crystal	space group	lab value	functional	result
hexagonal Hf5Pt3Be	P63/mcm	-	the learned potential PET-MAD, at its own relaxed structure and not DFT's	MLIP-relaxed volume 17.95 A^3/atom; MLIP formation energy (MLIP-relaxed structures) -0.731 eV per atom; energy relative to competing phases from a machine-learning potential at its own optimized geometries 137 meV/atom
orthorhombic La6CoInSi	Immm	-	r²SCAN	atomic volume 31 A^3/atom
monoclinic HgIn2Te4	C2/m	HgIn2Te4 (phase not stated): band gap = 0.86 eV (298 K)	HSE	computed E_g 1.5 eV
monoclinic Y2Cr4Al3C3	C2/m	-	r²SCAN	heat of formation -0.3 eV per atom
trigonal W3Si4N9	P3m1	-	GGA-PBE	heat of formation -0.8 eV per atom
orthorhombic Ba4CaCdBi4	I222	-	r²SCAN+rVV10	atomic volume 41 A^3/atom
Cu3PSeS3	Pmn21	-	DD-r²SCANH with spin-orbit coupling	offset of the lowest direct gap above the band gap computed with DD-r²SCANH 0.00 eV
hexagonal NaAg3Bi2O6	P6322	-	r²SCAN	optical dielectric constant calculated with r2SCAN 6.19